1. initially clean, siloxane-terminated α-quartz SiO2(0001) surface after adsorption of 2.8 HF molecules per nm², periodic surface cell, 1.44 nm² in area: r²SCAN+rVV10 (remark: a rebuilt layer, which a real surface needn't reach; from a provisional projection) ⟨ICOHP⟩ of intact Si–O back bonds, before modification, surface Si sites taking up 1 added F -9.12 eV, mean ICOHP of the intact Si–O back bonds after modification, for surface Si bonded to 1 added F -9.08 eV
2. rearranged form of bare β-Ga2O3(010), after replacing 10.2 O per nm² by S, periodic surface cell, 1.37 nm² in area: r²SCAN+rVV10 (remark: a rebuilt layer, which a real surface needn't reach; from a provisional projection) ⟨ICOHP⟩ of intact Ga–O back bonds, before modification, surface Ga sites taking up 1 added S -5.05 eV, mean ICOHP of the intact Ga–O back bonds after modification, for surface Ga bonded to 1 added S -5.07 eV